First-principles data

When Ga<sub>4</sub>Al<sub>5</sub>Sb<sub>9</sub> in I-4m2 is calculated with r2SCAN+rVV10, the density is 4.82 g/cm³, the energy above competing phases is 3 meV/atom and the cohesive energy is 3.33 eV/atom.

When Co<sub>5</sub>Rh<sub>6</sub>Si in P4/mmm is calculated with r2SCAN meta-GGA, the density is 10.13 g/cm³, the energy above competing phases is 59 meV/atom, the cohesive energy is 5.23 eV/atom and the states at Fermi level is 0.56 per eV per atom.

When Ag<sub>2</sub>Hg<sub>2</sub>SiSe<sub>3</sub>S<sub>2</sub> in P2<sub>1</sub> is calculated with r2SCAN meta-GGA, the density is 6.29 g/cm³, the energy above competing phases is 32 meV/atom and the cohesive energy is 2.83 eV/atom.

When MgW<sub>2</sub>N<sub>4</sub> in R-3m is calculated with r2SCAN+rVV10, the density is 10.13 g/cm³, the cohesive energy is 5.92 eV/atom and the states at Fermi level is 0.234 per eV per atom.

We ran r2SCAN+rVV10 on Ca<sub>4</sub>SmAsS<sub>4</sub> in I4/m and found that its density is 3.61 g/cm³.

We ran DFT (PBEsol) on Pt<sub>5</sub>Ge<sub>4</sub> in I4/m and found that its density is 13.38 g/cm³, its energy above competing phases is 165 meV/atom and its states at Fermi level is 0.41 per eV per atom.

When Li<sub>2</sub>Ti<sub>9</sub>N<sub>12</sub> in C2/m is calculated with DFT (PBEsol), the density is 4.47 g/cm³, the energy above competing phases is 127 meV/atom and the states at Fermi level is 0.24 per eV per atom.

We ran r2SCAN meta-GGA on ZrRe<sub>15</sub>O<sub>32</sub> in C2 and found that its density is 11.13 g/cm³, its energy above competing phases is 56 meV/atom and its cohesive energy is 6.02 eV/atom.

When Ni<sub>24</sub>OsSi<sub>7</sub> in Pm-3m is calculated with DFT (PBEsol), the density is 8.87 g/cm³ and the states at Fermi level is 0.67 per eV per atom.

We ran r2SCAN meta-GGA on Cu<sub>7</sub>Ge in P-6m2 and found that its density is 9.09 g/cm³, its energy above competing phases is 2 meV/atom, its cohesive energy is 3.89 eV/atom and its states at Fermi level is 0.28 per eV per atom.

We ran r2SCAN meta-GGA on NaMgSbO4 in I-42d and found that its density is 4.57 g/cm³, its energy above competing phases is 74 meV/atom and its cohesive energy is 4.44 eV/atom.

When NiIrSn<sub>2</sub> in P-3m1 is calculated with r2SCAN meta-GGA, the density is 11.07 g/cm³, the energy above competing phases is 15 meV/atom, the cohesive energy is 4.82 eV/atom and the states at Fermi level is 0.43 per eV per atom.

We ran r2SCAN meta-GGA on Ta2S in P2/c and found that its density is 12.43 g/cm³, its energy above competing phases is 42 meV/atom, its cohesive energy is 6.93 eV/atom and its states at Fermi level is 0.37 per eV per atom.

When Ge<sub>3</sub>SiO<sub>8</sub> in P2<sub>1</sub>/c is calculated with r2SCAN meta-GGA, the density is 5.81 g/cm³, the energy above competing phases is 48 meV/atom and the cohesive energy is 5.32 eV/atom.

When LiCuZn4In2Te8 in P-42m is calculated with r2SCAN+rVV10, the density is 5.57 g/cm³, the energy above competing phases is 7 meV/atom and the cohesive energy is 2.89 eV/atom.

We ran r2SCAN meta-GGA on BaPtO3 in C2/m and found that its density is 8.20 g/cm³, its energy above competing phases is 24 meV/atom and its cohesive energy is 4.96 eV/atom.

We ran r2SCAN meta-GGA on V<sub>4</sub>Se<sub>3</sub>S in P-6m2 and found that its density is 5.52 g/cm³, its energy above competing phases is 14 meV/atom and its cohesive energy is 4.76 eV/atom.

When CaBe<sub>2</sub>N<sub>2</sub> in I4/mcm is calculated with r2SCAN meta-GGA, the density is 2.73 g/cm³, the energy above competing phases is -92 meV/atom and the cohesive energy is 5.13 eV/atom.

We ran HSE06 hybrid DFT on CdBe<sub>31</sub>Te<sub>32</sub> in P-43m and found that its density is 5.12 g/cm³ and its energy above competing phases is 10 meV/atom.

We ran r2SCAN meta-GGA on Ta<sub>4</sub>Re in I4/m and found that its density is 17.51 g/cm³, its energy above competing phases is 10 meV/atom, its cohesive energy is 8.11 eV/atom and its states at Fermi level is 0.76 per eV per atom.

We ran r2SCAN meta-GGA on Hf<sub>2</sub>AuB<sub>3</sub> in P-3m1 and found that its density is 13.27 g/cm³, its energy above competing phases is 72 meV/atom, its cohesive energy is 6.68 eV/atom and its states at Fermi level is 0.28 per eV per atom.

When V<sub>2</sub>SiO<sub>4</sub> in Fd-3m is calculated with r2SCAN meta-GGA, the density is 4.66 g/cm³, the energy above competing phases is -14 meV/atom and the cohesive energy is 6.23 eV/atom.

We ran r2SCAN+D4 on LiB20N20 in P-1 and found that its density is 2.35 g/cm³, its energy above competing phases is 44 meV/atom and its states at Fermi level is 0.03 per eV per atom.

When Cu12Zn6GeSi5Te12S12 in C2 is calculated with r2SCANh, the density is 5.17 g/cm³.

We ran r2SCAN+rVV10 on LiInSeS in P-3m1 and found that its density is 4.03 g/cm³, its energy above competing phases is 63 meV/atom and its cohesive energy is 3.52 eV/atom.

We ran r2SCAN meta-GGA on Cu<sub>3</sub>VSe<sub>4</sub> in I-42m and found that its density is 5.59 g/cm³, its energy above competing phases is 148 meV/atom and its cohesive energy is 3.74 eV/atom.

We ran r2SCAN meta-GGA on HfTa<sub>3</sub>Si<sub>2</sub> in Fmm2 and found that its density is 13.02 g/cm³, its energy above competing phases is 34 meV/atom, its cohesive energy is 7.24 eV/atom and its states at Fermi level is 0.54 per eV per atom.

We ran r2SCAN meta-GGA on CrCo<sub>7</sub>As<sub>24</sub> in R-3 and found that its density is 6.67 g/cm³, its energy above competing phases is 13 meV/atom, its cohesive energy is 3.56 eV/atom and its states at Fermi level is 0.01 per eV per atom.

We ran r2SCAN meta-GGA on AuSbTe in P2<sub>1</sub>3 and found that its density is 9.17 g/cm³, its cohesive energy is 2.80 eV/atom and its states at Fermi level is 0.515 per eV per atom.

We ran r2SCAN+rVV10 on CdBeTe<sub>2</sub> in Pna2<sub>1</sub> and found that its density is 5.63 g/cm³, its energy above competing phases is 18 meV/atom and its cohesive energy is 3.03 eV/atom.

We ran DFT (PBEsol) on Ag<sub>2</sub>Mg<sub>2</sub>AlV<sub>3</sub>O<sub>12</sub> in Cc and found that its density is 4.57 g/cm³ and its energy above competing phases is 15 meV/atom.

We ran HSE06 hybrid DFT on Be<sub>11</sub>SnSe<sub>12</sub> in P-31m and found that its density is 5.01 g/cm³ and its energy above competing phases is 589 meV/atom.